Computed values

At the r2SCAN+SOC level, Ca3Al2Ge2 (space group Immm) (remark: The undoped crystal's own electrons and holes change the coefficient by 10 μV/K or more up to 10²¹ per cm³ at 300 K, up to 10²¹ at 600 K and up to 10²¹ at 900 K, and the second set's often at heavier doping and lower temperature too. Those values, of which some even have their sign reversed, hang on the overlap, and on giving electrons and holes the same relaxation time. r2SCAN can close a real gap. HSE06 gives these bands no gap) shows an undoped thermopower at 300 K with ∇T along c of -4 uV/K, an undoped thermopower at 600 K with ∇T along c of -12 uV/K and an undoped thermopower at 900 K with ∇T along c of -26 uV/K.